compound & system & functional & remark & result \\
\hline
amorphous oxide with a metal composition of In:Ga:Zn = 1:3:2 & O atom (bonded to 3 Ga; 3.49 Å from the defect) at interstitial H (charge +1; as a hydroxyl; nearest metals Ga at 2.3 Å, Zn at 2.4 Å, Zn at 2.4 Å, Ga at 2.7 Å and Zn at 2.7 Å) & r2SCAN meta-GGA & such values missed their lab check; a learned potential made the glass & NQCC C_Q for ¹⁷O 5.73 MHz; η_Q 0.40 \\
the reactant complex of the gas-phase reaction Ru(cymene) + Si(OH)3(Si(OH)3) → Ru(Si(OH)3)2(cymene) & triplet; second reactant: a molecular model of an oxygen vacancy, which is an Si-Si bond; surface modeled: silica; cymene: p-cymene & PBE0-D3(BJ)//ωB97X-D3(BJ) (ωB97X-V for some structures) & not checked against measurements & 298 K enthalpy referenced to the isolated reactants -91.0 kJ/mol \\
amorphous SiO2 with 4.1 OH per nm² & C atom (in C6H18N3Ta; bonded to 3 H and N; one of 6 alike) of the adsorbed product of the step O-H* + O-Ta(NMe2)4* → (O)2Ta(NMe2)3* + HNMe2 (earlier: Ta(NMe2)5 binds at O-H and loses NMe2 as HNMe2), coverage 0.69 per nm² & r2SCAN+rVV10 & one small patch, and a learned potential made the glass; the surface is metastable, as it has a lower form; the product may have lower forms & shortest C–H bond 1.08 Å; max. C-H bond distance 1.10 Å; bond distance R(C–N) 1.46 Å; perpendicular height above the outermost heavy atom of the adsorbate-free substrate 2.7 Å \\
hydroxylated monoclinic HfO2(-111), with 2.3 terminal OH and 2.3 bridging OH per nm² & reaction O-H* + TaF5 → O-TaF4* + HF (first ligand exchange), 1.31 nm² cell & transition-state theory on HSE06-D3(BJ)//r2SCAN+rVV10 & r2SCAN+rVV10 missed its lab check on barriers; a higher saddle may lie on the way; a lower path may exist; the products lie above the transition state & log10(k_f/s⁻¹) at 100 °C starting from the adsorbed pre-reaction complex -3.4; log10(k_f/s⁻¹) at 200 °C starting from the adsorbed pre-reaction complex 0.0; log10(k_f/s⁻¹) at 300 °C starting from the adsorbed pre-reaction complex 2.2; log10(k_f/s⁻¹) at 400 °C starting from the adsorbed pre-reaction complex 3.7 \\
isolated Co adatom on strained Rh(111) (in-plane ε_xx = ε_yy = −1.5%) & - & transition-state theory on RPBE with PBEsol's prefactor & not checked against measurements; only a scale, as the barrier is under 3 kT & k_hop per path along the easiest direction (T = 400 °C) 2.5e+11 s⁻¹ \\
nitrogen substituting for oxygen in amorphous gallium zinc oxide with Ga:Zn = 1:1 & average over sites & HISS & a learned potential made the glass; not checked against measurements, and a related check on crystals missed; a single hole may be bound too weakly & effective electron–electron correlation energy U 0.64 eV \\
acac* on Al-terminated Ni2Al3(10-11) & 1.93 nm² cell, acac: acetylacetonate & rev-vdW-DF2 & - & Φ at 2.1 adsorbates per nm² 3.01 eV; average Bader charge per adsorbate at a coverage of 2.1 nm⁻² -2.56 e; Φ at 2.6 adsorbates per nm² 3.06 eV; average Bader charge per adsorbate at a coverage of 2.6 nm⁻² -2.51 e; Φ at 3.1 adsorbates per nm² 2.87 eV; average Bader charge per adsorbate at a coverage of 3.1 nm⁻² -2.28 e \\
hydroxylated (-111) surface of monoclinic ZrO2 with 4.5 bridging OH groups per nm² & Ti atom (bonded to 4 Cl, and to 2 O of the surface) of intact adsorbed TiCl4, coverage 0.75 × 10¹⁴ cm⁻² & r2SCAN+rVV10 & a bond of the surface opens & shortest Ti–Cl bond 2.26 Å; max. Ti-Cl bond distance 2.49 Å; shortest Ti–O bond length to the surface 1.94 Å; longest adsorbate–surface Ti–O bond 1.98 Å; perpendicular height above the outermost heavy atom of the adsorbate-free substrate 1.2 Å \\